DFT results

Formula, Symmetry, Case, Method, Result
InTe, -, "isolated sheet, bilayer, 0° twist, Te atop Te", HSE06@PBE, calculated Eg 1.80 eV
BaP2, P6/mmm, -, SCAN, DOS within ~0.4 eV of EF 0.417 states/eV per atom